Calculated properties

SevenNet-l3i5 (machine-learned potential) run on wolframite-type ScNbO₄, Ir atom occupying a Sc lattice site, on 1 of 8 sublattice sites finished: substitutional energy = 8.56 eV
r²SCAN+rVV10 run on PbSnO₃ in R-3, #148, Bi atom occupying a Sn lattice site, on 1 of 8 sublattice sites finished: substitutional energy = 3.28 eV